r²SCAN+U run on rhombohedral copper beryllium cobalt oxide (CuBe2CoO4) (R3m) finished: volume per atom = 8.3 Å³/atom
r²SCAN+rVV10 run on tetragonal ordered Cd0.5Zn0.5SiAs2 (I-4) finished: volume per atom = 22.4 Å³/atom
PBEsol run on cubic TiMoRu2 intermetallic (Fm-3m) finished: volume per atom = 14.3 Å³/atom
r2SCAN run on rhombohedral ruthenium palladium arsenide (Ru9Pd7As48) (R-3) finished: volume per atom = 19.5 Å³/atom
r²SCAN+U run on orthorhombic sodium copper vanadium oxide (NaCu2VO4) (Pmn2_1) finished: volume per atom = 12.5 Å³/atom
r²SCAN+rVV10 run on monoclinic CuAsTeSe (P2_1/m) finished: volume per atom = 24.9 Å³/atom
r²SCAN+rVV10 run on SbAsTe3 (C2/m) finished: volume per atom = 31.4 Å³/atom
r2SCAN run on triclinic zinc gallium fluoride (ZnGaF5) (P-1) finished: volume per atom = 11.3 Å³/atom